Al(dmap)(CH3)2 adsorbed on Al-terminated Ni2Al3(10-11), dmap: 1-dimethylamino-2-propoxide / detailed balance with unit sticking on rev-vdW-DF2 (remark: this method missed its lab check on binding energies) / log10 of the desorption rate constant in s⁻¹ (200 °C) 2.3 / log10 of the desorption rate constant in s⁻¹ (300 °C) 5.0 / log10 of the desorption rate constant in s⁻¹ (400 °C) 6.9